Simulation summary

crystal & symmetry & case & theory & remark & result \\
\hline
Mo-Ag compound Mo$_6$Ag & Fmmm, No. 69 & (010) face, thickness t = 8.8 Å & BEEF-vdW & - & density of states within about 0.2 eV of the Fermi level 0.933 states/eV per atom \\
Au-Sn compound Au$_3$Sn$_4$ & C2/m, No. 12 & (100) face, thickness t = 3.8 Å & vdW-DF3-opt2 & - & density of states within about 0.2 eV of the Fermi level 0.648 states/eV per atom \\
iron arsenide (FeAs) & - & slab cut parallel to the (001) plane, approximately 9 Å thick, with P on the outermost As sites & HISS & - & density of states within about 0.2 eV of the Fermi level 0.204 states/eV per atom; spin polarisation near the Fermi level 43.55 %; largest spin moment on one atom 2.907 μB \\
Fe$_2$USi$_2$ & I4/mmm, no. 139 & - & r²SCAN & - & density of states within about 0.2 eV of the Fermi level 0.698 states/eV per atom; spin polarisation near the Fermi level 35.10 %; largest spin moment on one atom 2.102 μB \\
Y-Sc-Ir-Ni compound YScIrNi & F$\bar{4}$3m, No. 216 & (110) face, thickness t = 11.6 Å & GGA-PBEsol & - & density of states within about 0.2 eV of the Fermi level 0.575 states/eV per atom \\
IrRh2Al3 & P4/mmm & - & OFR2 & - & density of states within about 0.2 eV of the Fermi level 0.281 states/eV per atom \\
iron (Fe) & R$\bar{3}$m, No. 166 & (0001) face, thickness t = 7.7 Å & GGA-PBEsol & - & density of states within about 0.2 eV of the Fermi level 1.477 states/eV per atom; spin polarisation near the Fermi level 6.89 %; largest spin moment on one atom 1.286 μB \\
SrRuPF (100) & P4/nmm, No. 129 & thickness t = 6.0 Å & r²SCAN & - & density of states within about 0.2 eV of the Fermi level 0.379 states/eV per atom \\
Au-Ag-In compound Au$_3$Ag$_4$In$_2$ & C2/m, No. 12 & (001) face, thickness t = 8.2 Å & r2SCAN+SOC & doubtful & density of states within about 0.2 eV of the Fermi level 0.343 states/eV per atom \\
Pt-Ag compound Pt$_3$Ag$_7$ & Pmm2, No. 25 & (110) face, thickness t = 9.2 Å & HSE & doubtful & density of states within about 0.2 eV of the Fermi level 0.283 states/eV per atom \\
Ba-Sc-Au compound BaScAu & P4/nmm, No. 129 & (100) face, thickness t = 12.0 Å & HSE & - & density of states within about 0.2 eV of the Fermi level 0.974 states/eV per atom \\
Y-Ag compound Y$_3$Ag$_8$ & - & slab cut parallel to the (001) plane, around 11 Å thick, {210} surface in the parent cubic setting & HSE12s & - & density of states within about 0.2 eV of the Fermi level 0.415 states/eV per atom \\
titanium niobium carbide TiNbC & R3m, No. 160 & (11$\bar{2}$0) face, thickness t = 4.6 Å & optPBE-vdW & doubtful: the k-mesh, or the interpolation on it, may be too coarse & density of states within about 0.2 eV of the Fermi level 1.180 states/eV per atom \\
Ir-Pt-Sn compound IrPtSn$_4$ & P4/mmm, No. 123 & (101) face, thickness t = 7.4 Å & GGA-PBEsol & - & density of states within about 0.2 eV of the Fermi level 0.378 states/eV per atom \\
B2 LaAg (110) & - & thickness t = 10.6 Å & MS0 & - & density of states within about 0.2 eV of the Fermi level 0.906 states/eV per atom \\
niobium tungsten aluminum nitride NbW$_2$AlN$_4$ & P3m1, No. 156 & (11$\bar{2}$0) face, thickness t = 7.5 Å & r2SCAN+SOC & - & density of states within about 0.2 eV of the Fermi level 0.181 states/eV per atom \\